Formula; Case; Functional; Remark; Net s spin on the atom (in its PAW sphere) [electrons]; Net p spin on the atom (in its PAW sphere) [electrons]; Net d spin on the atom (in its PAW sphere) [electrons]
amorphous 4:2:3 indium-gallium-zinc oxide; "In atom (neighbours O at 2.05, 2.15, 2.15, 2.18 and 2.25 Å; nearest metal Zn at 3.00 Å; 5.08 Å from the defect) at an O vacancy (charge +1; the missing O was bonded to 1 In, 1 Ga and 2 Zn; nearest metals Ga at 1.9 Å, Zn at 2.2 Å, Zn at 2.2 Å, In at 2.9 Å and Ga at 3.2 Å)"; LAK on r2SCAN geometries; "a learned potential made the glass; this form is never the stable one in HSE06"; 0.002; 0.001; 0.000
amorphous InGaZnO4 of low density (5.24 g/cm³); "In atom (neighbours O at 2.12, 2.25, 2.26 and 2.38 Å; nearest metal Zn at 2.96 Å; 2.42 Å from the defect) with the most spin in its sphere at an O vacancy holding one H (charge 0; as H on metal; the missing O was bonded to 2 In and 2 Zn; nearest metals In at 2.1 Å, Zn at 2.4 Å, In at 2.4 Å, Zn at 2.6 Å and Ga at 4.1 Å)"; r2SCAN meta-GGA; "a learned potential made the glass; this form is never the stable one in HSE06"; 0.169; 0.073; 0.001
amorphous Ga-Zn-O with Ga:Zn = 1:1; "Ga atom (neighbours O at 1.86, 1.86 and 1.94 Å; nearest metal Ga at 3.07 Å; 1.73 Å from the defect) with the most spin in its sphere at an O vacancy (charge +1; the missing O was bonded to 2 Ga and 1 Zn; nearest metals Ga at 1.7 Å, Ga at 2.9 Å, Zn at 3.0 Å, Ga at 3.0 Å and Ga at 3.7 Å)"; LAK on r2SCAN geometries; "a learned potential made the glass; this form is never the stable one in HSE06"; 0.179; 0.129; -0.003
amorphous Ga-Zn-O with Ga:Zn = 5:1; "Ga atom (neighbours O at 1.89, 1.89 and 1.91 Å; H at 1.84 Å; nearest metal Ga at 2.63 Å; 1.7 Å from the defect) at an O vacancy holding one H (charge 0; as H on metal; the missing O was bonded to 3 Ga; nearest metals Ga at 1.7 Å, Ga at 1.9 Å, Ga at 2.1 Å, Ga at 3.4 Å and Ga at 3.5 Å)"; LAK on r2SCAN geometries; "a learned potential made the glass; it may ionize in a larger cell; this form is never the stable one in HSE06"; 0.041; 0.041; 0.010